Calculated properties

With r2SCAN meta-GGA, we obtain for HfSeI [No. 59] a shear modulus of 18 GPa and a Young's modulus of 43 GPa.

With r²SCAN+rVV10, we obtain for Sc3SiS2 [No. 71] a volume of 18.5 Å³ per atom.

Calculations on MnLaSi2 [No. 63] with r2SCAN meta-GGA yield an energy of formation of -0.66 eV per atom.

With r2SCAN meta-GGA, we obtain for Ta2LaO6 [No. 12] a net moment of 0.00 μB per atom.

Calculations on SnFeLaCaO6 [No. 7] with HSE06 (on a learned potential's structures, which DFT didn't relax again where its forces were small, with any size correction from that potential's own relaxations, and in HSE06's lattice) yield a migration barrier for interstitial Cu along the easiest path, by HSE06 of 0.879 eV.

With r2SCAN meta-GGA, we obtain for NaDyW2O8 [I-4] an energy of formation of -2.75 eV per atom.

Calculations on interstitial Mg in Fe2Co3 [I4/mmm] with r2SCAN meta-GGA (remark: with one Co atom pushed out of its site) yield a voltage for one added Mg atom of -2.72 V and a volume that one added Mg atom takes up of 23.1 Å³.

Calculations on TlPd5P(110) surface [No. 123] (slab: large) with r2SCAN meta-GGA yield an adsorption energy of S by r2SCAN of -1.876 eV.

Calculations on Ta24InY7N48 [No. 8] with r²SCANh yield a net moment of 0.00 μB per atom.

With r²SCAN+rVV10, we obtain for the (023) surface plane of SmBr3 (samarium tribromide) [No. 63] a surface energy of 0.25 J/m².

With r2SCAN meta-GGA, we obtain for InHfCu2 [No. 225] a calculated band gap of 0.00 eV.

With the study of a defect (r²SCAN, against HSE06's band edges, with one trapped carrier's self-interaction removed), we obtain for a substitutional Na impurity at the Sr site (Na(Sr)) in Au2Sr5O8 [No. 139] a defect's formation energy in mid-gap, under the growth that favours it of 0.46 eV.

Calculations on NbHoB4 [No. 191] with r2SCAN meta-GGA yield a bulk modulus of 231 GPa.

With r2SCAN meta-GGA, we obtain for TaZrSi [No. 139] a volume of 18.1 Å³ per atom.

With r2SCAN meta-GGA, we obtain for Os7B3 [P63mc] a calculated band gap of 0.00 eV.

Calculations on RbK2TbV2O8 [P-3m1] with r2SCAN meta-GGA yield a bulk modulus of 51 GPa.

Calculations on a neutral missing Rh atom (v(Rh)) in RhTiMg [No. 129] (Rh-rich limit) with r2SCAN meta-GGA yield a defect formation energy of 2.68 eV.

With r²SCAN+rVV10, we obtain for SnCu2Tl2Te4(101) surface [No. 72] a work function of 4.91 eV.

With r2SCAN meta-GGA, we obtain for Ga2LaCa [No. 38] a density of 4.85 g/cm³, an energy above competing phases of 22 meV/atom, a cohesive energy of 3.54 eV/atom and a states at Fermi level of 0.69 per eV per atom.

Calculations on In2Sc4N [No. 139] with r²SCAN+rVV10 yield a bulk modulus of 84 GPa.

With r2SCAN meta-GGA, we obtain for Pt4Rh5(301) surface [No. 139] an adsorption energy of H by r2SCAN of -0.675 eV, an adsorption energy of CO by r2SCAN of -2.23 eV and an adsorption energy of H less that of CO by r2SCAN of 1.56 eV.

With r2SCAN meta-GGA, we obtain for Ni5Pd3 [P4/mmm] a density of 10.36 g/cm³, an energy above competing phases of 48 meV/atom, a cohesive energy of 4.41 eV/atom and a states at Fermi level of 1.10 per eV per atom.

With r2SCAN meta-GGA, we obtain for MnFe5Al4 [Pmmm] a net moment of 0.00 μB per atom.

Calculations on NdTlTe4 [No. 125] with HSE06+D3 (remark: 4f moments left out) yield a net moment of 0.00 μB per atom.